Computed values

Task: estimate the DFT-PBE result for AlIn₂N₃ in P3̄m1, #164.
Answer: conduction-band effective mass 0.14 m0

Q: What does MS2 give for VNb₂TaO₁₀ in Pm, #6?
A: The conduction-band effective mass is 1.97 m0.

Task: estimate the SCAN result for HfSiC2 in R3m (remark: doubtful).
Answer: conduction-band effective mass 0.60 m0

Task: estimate the r2SCAN+D3(BJ) result for KBiO2 in R-3m (at 5 GPa).
Answer: conduction-band effective mass 0.35 m0

Task: estimate the mBJ result for ordered Zn₀.₂₅Cd₀.₇₅Te in P4̄3m, #215.
Answer: conduction-band effective mass 0.14 m0

Q: What does DFT-PBE give for CdRbGeAs₂ in P1̄, #2 (under uniaxial strain of -1.2% in the [100] direction)?
A: The conduction-band effective mass is 0.36 m0.

Task: estimate the DFT-PBE result for ordered Cd₀.₅Mg₀.₅WO₄ in P2, #3 (remark: doubtful).
Answer: conduction-band effective mass 2.42 m0

Task: estimate the DFT-PBEsol result for BaPtF6 in R-3.
Answer: conduction-band effective mass 2.60 m0

Q: What does DFT (r2SCAN) give for ordered CdS₀.₅Se₀.₅ in R3m, #160?
A: The conduction-band effective mass is 0.11 m0.

Task: estimate the DFT-PBEsol result for Sc₅GaN₆ in Amm2, #38.
Answer: conduction-band effective mass 0.47 m0

Task: estimate the DFT (r2SCAN) result for Zr₂SrPbO₆ in P4/mmm, #123 (in the unit cell of PbSrTi₂O₆) (remark: doubtful).
Answer: conduction-band effective mass 0.84 m0

Q: What does DFT (r2SCAN) give for TiHf₂O₆ in P3̄m1, #164 (in the unit cell of Hf₂ZrO₆)?
A: The conduction-band effective mass is 2.59 m0.